First-principles data

Within BEEF-vdW, MgIn7La4Pt2Li2 (P1) (-1.5% biaxial strain in the (001) plane) is found to have a near-Fermi-level density of states (DOS, window half-width ≈ 0.4 eV) of 0.642 states/eV per atom. TiCo2Si6 (P-3m1) was studied in LDA (VWN), where its near-Fermi-level density of states (DOS, window half-width ≈ 0.2 eV) equals 0.361 states/eV per atom. Within r2SCAN, Ba6Ni5S15 (R32) is found to have a mass density of 4.453 g/cm^3, an average nearest-neighbor distance of 2.479 Å, an a of 11.68 Å, a cell parameter along the c axis of 15.12 Å and an average first-shell bond length around the S site of 2.318 Å. CoCu6Al7 (P2/m) (-0.75% biaxial strain in the (001) plane) was studied in PBEsol (remark: doubtful: the k-mesh, or the interpolation on it, may be too coarse), where its near-Fermi-level density of states (DOS, window half-width ≈ 0.4 eV) equals 0.252 states/eV per atom. Within PBEsol, Pb5Ge6C (P3m1) (on the lattice of Sn5Ge6C) is found to have a near-Fermi-level density of states (DOS, window half-width ≈ 0.4 eV) of 0.298 states/eV per atom. Within r2SCAN, RbBe4P3 (R-3m) is found to have a volume of 16 A^3/atom. Within r2SCAN, KCdCoF6 (Imma) is found to have a theoretical k-mesh bandgap (can be wider than the actual bandgap, values under 0.1 eV given as 0) of 1.18 eV. Within r2SCAN, SrZn4Ge3 (P4/mmm) is found to have a near-Fermi-level density of states (DOS, window half-width ≈ 0.2 eV) of 0.206 states/eV per atom, a G_Hill of 30.50 GPa, a Young's modulus E in the Hill approximation of 79.53 GPa, a C11 of 96.27 GPa, a C12 of 50.57 GPa and a C13 of 53.07 GPa. Ag2GeS3 (Cmc2_1) (-3.6% uniaxial strain along [010]) was studied in PET-MAD-S 1.6 (machine-learned potential), where its strain-induced change in total energy equals 3.409 meV atom⁻¹ and its σ_uniaxial (tensile > 0) equals -1.319 GPa. Within PBEsol, Bi3As5Te6 (Pm) (+2% biaxial strain in the (001) plane, other dimensions held) is found to have a theoretical bandgap energy of 0.0 eV. Within PBEsol, Au6Mn5 (Immm) (remark: not the ground state) is found to have a near-Fermi-level density of states (DOS, window half-width ≈ 0.4 eV) of 0.650 states/eV per atom, a DOS spin polarization near E_F of -47.23 % and a highest spin moment of any atom of 3.817 μ_B. La2NiZrO6 (R-3) was studied in HSE06 (remark: not the ground state), where its volume equals 13 A^3/atom. C6H10Cl4N4Pt (P-1) (at 1 GPa) was studied in MS0, where its effective mass of electrons equals 2.51 m_0. La3FeGaS7 (P6_3) (spins ferromagnetic) was studied in r2SCAN, where its net magnetic moment μ equals 0.3 Bohr magnetons per atom. Within r2SCAN, CrAu8 (I4/mmm) (remark: doubtful: it includes the strain energy of another functional's geometry) is found to have a formation energy from the elements of 0.0 eV/atom. La4Ti3O12 (R-3) (+0.8% biaxial strain in the (0001) plane) was studied in PBEsol, where its m_h* (harmonic average over directions) equals 1.186 m_0, its strain-induced change in total energy equals 1.479 meV atom⁻¹ and its direction-averaged in-plane stress σ_ip (positive for tension) equals 2.690 GPa.